crystal  symmetry  case  functional  remark  b(¹⁹⁵Pt) (A∥ = a_iso + 2b) [MHz]
α-quartz O2Si  -  Pt-on-Si substitution (PtSi), charge +1, spin 1/2, about C2 symmetry, nucleus: Pt with 4 O at 1.83 to 1.89 Å, part of the defect and with the most spin  DD-PBE0 on HSE06 geometries  transition-metal guests' couplings missed their lab check; the ground state is unsure; the orbital term is left out, and may be large  -44.6
β-N4Si3  P63/m  Pt in an interstitial position (Pt_{i}), charge +1, spin 1/2, about Ci symmetry, nucleus: Pt with 6 N at 2.40 to 2.67 Å, part of the defect and with the most spin  DFT-HSE06  transition-metal guests' couplings missed their lab check; the orbital term is left out, and may be large  -274
diamond cubic Si  -  Pt in an interstitial position (Pt_{i}), charge +1, spin 1/2, about C2h symmetry, nucleus: Pt with 6 Si at 2.38 to 2.43 Å, part of the defect, 2.38 Å from the atom with the most spin  r²SCAN on HSE06 geometries  transition-metal guests' couplings missed their lab check; probably depends on the cell's size; the orbital term is left out, and may be large; in a test radical the isotropic part was over 25% off the all-electron value  -18.9
InGaZnO4  P2/m  Pt on Ga's site, Ga and Zn ordered in rows, charge +2, spin 1/2, about C1 symmetry, nucleus: Pt with 5 O at 1.85 to 2.03 Å, part of the defect and with the most spin  DFT-HSE06  transition-metal guests' couplings missed their lab check; the orbital term is left out, and may be large  -255